Calculated properties

Q: What does GGA-PBE give for MnCoPdFe (P4mm)?
A: The magnetic moment is 2.1 μB per atom.

Q: What does LDA give for fluorite-type cobalt disilicide (Fm-3m, no. 225) (uniaxial strain ε = -3% along [110])?
A: The near-Fermi-level density of states (DOS, window half-width ≈ 0.2 eV) is 0.333 states/eV per atom, the average Fermi velocity is 7.494 10⁵ m/s, the ΔE vs. the undeformed cell is 6.270 meV atom⁻¹ and the axial stress under uniaxial loading (tensile positive) is -5.271 GPa.